Simulation summary

Mn₂FeAg₃ (space group P4/nmm) by r²SCAN → density 8.76 g/cm3, formation energy ΔEcp relative to the most competing phases 74 meV atom⁻¹, cohesive energy per atom 3.23 eV per atom, electronic DOS g(EF) 0.49 per eV per atom